[transition-state theory on optB88-vdW//r2SCAN+rVV10] Ru (0001), bare, tetrakis(tert-butoxo)hafnium adsorbed on a full inhibitor layer of ethanol (bound by EtOH → C2H5O* + ½ H2; 5.7 per nm²), 1.57 nm² cell (remark: not checked against measurements; with estimated vibrations): lg(k_des/s⁻¹), molecular desorption, T = 150 °C = 8.5, lg(k_des/s⁻¹), molecular desorption, T = 250 °C = 10.9, lg(k_des/s⁻¹), molecular desorption, T = 350 °C = 12.5
[GGA-PBEsol] cubic molybdenum (Mo) in Im-3m, in tension along [211], other stresses relaxed (remark: not checked against measurements): engineering tensile strain at peak stress = 19.1 %
[r2SCAN+rVV10//rev-vdW-DF2] the reaction 3 Mo(s) + SiH4(g) → Mo3Si(s) + 2 H2(g) (remark: not checked against measurements): E_elec(products) − E_elec(reactants) = -1.55 eV, reaction free energy ΔG(T = 200 °C, pi = 1 bar for each gas) = -2.05 eV, reaction free energy ΔG(T = 300 °C, pi = 1 bar for each gas) = -2.14 eV, reaction free energy ΔG(T = 400 °C, pi = 1 bar for each gas) = -2.23 eV
[ωB97X-D3(BJ)] gaseous SiH2(SH)⁺, singlet, cation of: dihydrido(sulfanyl)silicon: Hirshfeld charge on Si = 0.68 e, Hirshfeld charge per terminal H on the central Si atom = 0.02 e, SH group Hirshfeld charge = 0.27 e
[HSE06 on r2SCAN geometries] amorphous In-Ga-Zn oxide (In:Ga:Zn = 2:1:2), O atom (neighbours Ga at 2.01 Å (which has 5 O), In at 2.09 Å (3 O), In at 2.23 Å (6 O), In at 2.49 Å (6 O); 3.33 Å from the defect) at an O vacancy holding one H (charge 0; as H on metal; the missing O was bonded to 2 In and 1 Ga; nearest metals Ga at 1.6 Å, In at 1.8 Å, In at 3.2 Å, Ga at 3.2 Å and Zn at 3.5 Å) (remark: not checked against measurements; a learned potential made the glass; this form is never the stable one in HSE06): oxygen-17 isotropic hyperfine coupling (HFC) = -34.9 MHz, smallest-magnitude ¹⁷O A-tensor principal component = -25.0 MHz, principal ¹⁷O HFCC (middle in magnitude) = -25.4 MHz, ¹⁷O hyperfine principal value (largest in magnitude) = -54.2 MHz
[HSE06 on r2SCAN geometries] amorphous Ga2O3, O atom (bonded to 3 Ga; 3.18 Å from the defect) at an O vacancy (charge 0; the missing O was bonded to 3 Ga; nearest metals Ga at 1.5 Å, Ga at 1.6 Å, Ga at 2.2 Å, Ga at 3.4 Å and Ga at 3.5 Å) (remark: such values missed their lab check; a learned potential made the glass): ¹⁷O quadrupole coupling C_Q (eQV_zz/h) = 5.52 MHz
[r2SCAN meta-GGA] a-In–Ga–Zn–O with cation ratio In:Ga:Zn = 3:1:1, O atom (bonded to 3 In; to 3 In and 1 Ga without the defect; 1.75 Å from the defect) at interstitial H (charge -1; as a hydroxyl; nearest metals Ga at 2.5 Å, In at 2.7 Å, In at 3.0 Å, In at 3.0 Å and In at 3.3 Å) (remark: such values missed their lab check; a learned potential made the glass; it may ionize in a larger cell; metals trap two of the electrons, and in HSE06 such forms are almost never as stable as charge +1; includes a lasting rearrangement of the glass): ¹⁷O quadrupole coupling C_Q (eQV_zz/h) = 3.33 MHz, asymmetry parameter η of the electric field gradient tensor = 0.17
[PW6B95-D3(BJ)//ωB97X-D3(BJ)] initial complex formed between MoOF4 and CH3OH in the gas phase before protolytic cleavage to MoO(CH3O)F3 and HF, singlet (remark: not checked against measurements): ΔH(298 K) relative to separated reactants = -72.0 kJ mol⁻¹